Simulation summary

InGa₅P₆ (P1, no. 1), neutral V_Ga center (site 4 of 5), 24-atom cell, from the pure elements | SevenNet-l3i5+D3(BJ) (machine-learned potential) | defect formation enthalpy ΔH_f: 3.26 eV
MnCuAl₄ (I422, no. 97), neutral Al_Cu center, 24-atom cell, from the pure elements | LDA (remark: doubtful: it includes the strain energy of another functional's geometry) | defect formation enthalpy ΔH_f: 1.13 eV
TiO2 (C2221), neutral Ti vacancy, 36-atom cell, O-rich | PBEsol (remark: doubtful: it includes the strain energy of another functional's geometry) | defect formation enthalpy ΔH_f: 5.93 eV
TaNb₂Al₉ (Immm, no. 71), neutral Hᵢ center, 36-atom cell, from the pure elements | TPSS (remark: doubtful: it includes the strain energy of another functional's geometry) | defect formation enthalpy ΔH_f: 0.67 eV